Calculated properties

Calculations on Fr$_3$Cs$_3$H$_2$Br$_4$ (C2/m) with DFT-PBEsol yield a bulk modulus of 10 GPa.